{"formula": "monoclinic Ga₄Al₃As₇", "sg": "Cm, no. 8", "case": "Cm order with 48% unlike pairs", "xc": "GFN1-xTB (tight binding)", "cell volume per atom [A^3/atom]": 23}
{"formula": "rhombohedral ordered In₀.₇₅Ga₀.₂₅As", "sg": "R3m, no. 160", "xc": "rev-vdW-DF2", "cell volume per atom [A^3/atom]": 28}
{"formula": "hexagonal ordered Sn₀.₅Si₀.₅O₂", "sg": "P6̄m2, no. 187", "xc": "revPBE", "theoretical minimum direct band gap [eV]": 2.636}
{"formula": "InAlNSb", "sg": "R3m", "xc": "PET-MAD-S 1.6 (machine-learned potential)", "lowest zone-centre optic mode frequency (negative when imaginary) [cm^-1]": 69.91}
{"formula": "tetragonal PbZrO₂Se", "sg": "P4/mmm, no. 123", "case": "at 3 GPa", "xc": "DFT (PBEsol)", "electron band mass [m_e]": 0.12}
{"formula": "orthorhombic CuInPI", "sg": "I2₁2₁2₁, no. 24", "case": "-3% biaxial strain in the (100) plane", "xc": "DFT (PBEsol)", "cell volume per atom [A^3/atom]": 26}
{"formula": "lead(II) oxide", "case": "nanosheet", "xc": "DFT-LDA", "mean nearest-neighbor separation [angstrom]": 2.290, "z_max − z_min of the atomic positions [angstrom]": 2.393, "lattice parameter along the a axis [angstrom]": 3.906, "average Pb-site bond length (4 nearest neighbors) [angstrom]": 2.290}
{"formula": "tetragonal lithium indium oxide", "sg": "P4/mmm, no. 123", "case": "at 10 GPa", "xc": "rev-vdW-DF2", "electronic density of states near the Fermi level (within about 0.2 eV) [states/eV per atom]": 0.068}